We ran DFT-LDA on tetragonal PtS ((001)-plane biaxial strain: +0.75%) (remark: without LO-TO splitting) and found that its highest optical phonon frequency at Γ is 492 cm-1. We ran DFT (PBEsol) on TiAgCuAl (#216) (remark: without LO-TO splitting) and found that its highest optical phonon frequency at Γ is 258 cm-1. When RbZn4As3 (P4/mmm) (+1% biaxial strain in the (001) plane, other dimensions held) is calculated with DFT (PBEsol) (remark: without LO-TO splitting), the highest optical phonon frequency at Γ is 222 cm-1. We ran r2SCAN meta-GGA on SnGe3 (P-4m2) (remark: without LO-TO splitting) and found that its highest optical phonon frequency at Γ is 262 cm-1. When Ba2FeNi3P8 (#115) is calculated with SevenNet-l3i5 (machine-learned potential) (remark: without LO-TO splitting), the highest optical phonon frequency at Γ is 477 cm-1. We ran PET-OMat-S (machine-learned potential) on La3Tl4Sn2 (C2/m) (remark: without LO-TO splitting) and found that its highest optical phonon frequency at Γ is 125 cm-1. We ran Stillinger-Weber (force field) on HgZn6Te7 (I-4m2) (remark: without LO-TO splitting) and found that its highest optical phonon frequency at Γ is 277 cm-1. We ran MACE-MPA-0 (machine-learned potential) on ordered MnP0.25As0.75 (#6) (remark: without LO-TO splitting) and found that its highest optical phonon frequency at Γ is 323 cm-1. We ran SevenNet-l3i5 (machine-learned potential) on Mn3Ga5 (#47) (remark: without LO-TO splitting) and found that its highest optical phonon frequency at Γ is 205 cm-1. When Ag5Al4 (#139) is calculated with EAM (force field) (remark: without LO-TO splitting), the highest optical phonon frequency at Γ is 254 cm-1. When ordered Ba0.5Sr0.5PbTe2 (#10) is calculated with SOGGA (remark: without LO-TO splitting), the highest optical phonon frequency at Γ is 123 cm-1. We ran SevenNet-l3i5 (machine-learned potential) on TaVMn (Imma) (remark: without LO-TO splitting) and found that its highest optical phonon frequency at Γ is 333 cm-1.